DFT results

Nb substituting for Mo in WMoO6 in P4mm (1 in 4) was studied in PET-MAD-S 1.6 (machine-learned potential), where its substitutional energy equals -1.22 eV. Within r²SCAN, a neutral Nb-site vacancy (v(Nb)) in tetragonal NbVO₄ in I4₁md (36-atom host supercell) is found to have a mean outward relaxation of the nearest neighbours around the defect of 0.166 Å and a maximum host-atom displacement Δr_max of 0.306 Å. orthorhombic CoFeB₂(010) surface in Amm2 (4.3 Å slab) was studied in SevenNet-l3i5 (machine-learned potential), where its surface energy γ equals 2.98 J/m². Within PBE, a Zr-for-Ti substitution (Zr(Ti)) (6-fold site) in tetragonal Ti₂SrBaO₆ in P4mm (1 in every 6 substituted) (remark: doubtful) is found to have a substitutional energy of -0.84 eV. Within LDA, a neutral Te-on-In antisite (Te(In)) in rhombohedral GaInSeTe in R3m (biaxially strained by +1% in the (0001) plane (ordered-cell indices), supercell of 28 atoms, chemical potentials of the pure elements) (remark: doubtful: it includes the strain energy of another functional's geometry) is found to have an energy of formation of 1.92 eV. monoclinic Cu₂AgNi(010) surface in P2₁/m (6.6 Å slab) was studied in PBEsol, where its WF equals 4.48 eV. δ-Ni₂Al₃ was studied in PBEsol, where its calculated band-gap energy equals 0.00 eV. A N-for-O substitution (N(O)) (3-fold site) in γ-HMnO₂ (1 in every 16 substituted) was studied in r2SCAN+rVV10, where its cell spin magnetic moment equals 1 μ_B and its highest spin moment of any atom equals 3.236 μ_B. Within PBEsol, a neutral Te vacancy (site 3 of 3) in Mg2Zn4S3Te3 in P3m1 (36-atom cell) is found to have a mean outward relaxation of the nearest neighbours around the defect of -0.384 Å and a maximum host-atom displacement Δr_max of 0.640 Å. Within PBEsol, rutile-type CrO₂(001) surface (5.8 Å slab) is found to have an E_vac − E_CBM of 5.60 eV. Within PBE, Ba3SrF4Cl4 in I4mm is found to have an atomic volume of 23.3 Å³ per atom. Within PBE, the (001) surface of GeTe in Pnma (6.4 Å film) is found to have an average nearest-neighbor distance of 2.694 Å, a film thickness measured between the outermost atomic centers of 4.140 Å and a minimum nearest-neighbour distance of 2.574 Å. A Ge-for-As substitution (Ge(As)) (site 2 of 3) in a sheet of Si₂AsP (16.7% Ge-doped) was studied in SCAN, where its calculated largest Eg near the Fermi energy equals 1.544 eV and its calculated energy gap between occupied and unoccupied states equals 0.000 eV. trigonal SiC in P3m1 was studied in PBE, where its calculated smallest direct gap equals 2.233 eV. When SiC (cubic, F-43m) is measured, the smallest direct gap is 6.0 eV (300 K). In substituting for Zn (next to 5 Pt and 1 Zn) in Pt3Zn3Ge2 in Pm (1 in 12) was studied in MACE-MPA-0 (machine-learned potential) (remark: doubtful: it relaxed to a cell whose proportions differ from the given one's by over 8%), where its substitutional energy equals 0.06 eV. hexagonal YLaH₆O₆ in P-6 was studied in HSE06@PBE, where its calculated band-gap energy equals 5.81 eV. Within PBE, trigonal Al₃As₂Sb in P3m1 is found to have a calculated band-gap energy of 0.72 eV. Within r²SCAN, an As-for-P substitution (As(P)) in cristobalite-type BPO₄ (1 in every 5 substituted) is found to have a calculated largest Eg near the Fermi energy of 6.429 eV and a calculated energy gap between occupied and unoccupied states of 6.429 eV. Within PBE, columbite TiO₂(010) surface (8.4 Å slab) is found to have an E_vac − E_CBM of 4.52 eV. Experimentally, TiO2 (phase not stated) has an electron affinity of 4.2 eV (approximate, solar cell photoanode). A neutral Zr vacancy (site 3 of 3) in Zr3NbN4 in I4/mmm (32-atom cell, from the pure elements) was studied in r2SCAN+rVV10 (remark: doubtful: it includes the strain energy of another functional's geometry), where its energy of formation equals 3.11 eV. alpha-HgNa(001) surface (8.0 Å slab) was studied in PBE, where its surface energy γ equals 0.27 J/m². Within HSE06, Ge substituting for P in a sheet of P (1 in 32) is found to have a calculated energy gap between occupied and unoccupied states of 1.294 eV, a cell spin magnetic moment of 1 μ_B and a highest spin moment of any atom of 0.248 μ_B. A neutral Pb-on-Nb antisite (Pb(Nb)) in A15 PbNb₃ (32-atom host supercell) was studied in PBE, where its N(E) within ~0.4 eV of EF equals 0.836 states/eV per atom. monoclinic AlInN₂(010) surface in Cm (8.3 Å slab) was studied in PBEsol, where its surface energy γ equals 1.73 J/m². monoclinic Ga₈Te₃Se₃S₂ in Pm was studied in r2SCAN+D3(BJ), where its atomic volume equals 25.9 Å³ per atom. Within TPSS, tetragonal ZnCd₂S₂Se(100) surface in I-4m2 (4.1 Å slab) (remark: doubtful: it includes the strain energy of another functional's geometry) is found to have a surface energy γ of 0.25 J/m². tetragonal ScCu₂N₂I in I-4m2 was studied in SevenNet-l3i5 (machine-learned potential), where its atomic volume equals 14.6 Å³ per atom. Within r²SCAN, WMoC in P21212 is found to have a N(E) within ~0.4 eV of EF of 0.498 states/eV per atom. Within PBE+D3(BJ), hexagonal W₂S₃Se in P-6m2 is found to have a lattice parameter a of 3.183 Å and a unit cell dimension c of 24.58 Å. A neutral K-site vacancy (V(K)) in perovskite MgKF₃ (40-atom host supercell) was studied in PBEsol (remark: doubtful), where its cell spin magnetic moment equals 0.188 μ_B and its highest spin moment of any atom equals 0.007 μ_B. Within PET-OMat-S (machine-learned potential), monoclinic NiPdSi₂ in P2₁ is found to have an atomic volume of 13.0 Å³ per atom. The (110) surface of rock-salt SnSe in Fm-3m (8.4 Å film) was studied in SCAN, where its surface energy γ equals 0.18 J/m².